DFT results

crystal  space group  method  worst-axis ρ$_{0λ}$ [×10⁻¹⁶ Ω m²]
La3IrZn3  C2/m  r2SCAN  31.1
hexagonal P2 Pd1 Zr6  P-62m, No. 189  r2SCAN  27.5
tetragonal Ca2 La1 O1 Sn1  P4/mmm, No. 123  r2SCAN  22.4
rhombohedral Au1 Pd8 Sr3  R-3m, No. 166  r2SCAN  54.7